crystal	space group	functional	result
In2NpCl6	P4_2/mnm	r²SCAN+rVV10	E_hull 150 meV per atom; cohesive energy (E_coh) 3.65 eV/atom; ρ_calc 3.61 g/cc; formation energy E_f calculated with spin–orbit coupling (SOC) -1.636 eV/atom
La3PSe2	C2/m	r²SCAN+rVV10	Bader volume averaged over La sites 23.0 Å3; Bader volume averaged over P sites 32.1 Å3; Bader volume averaged over Se sites 33.2 Å3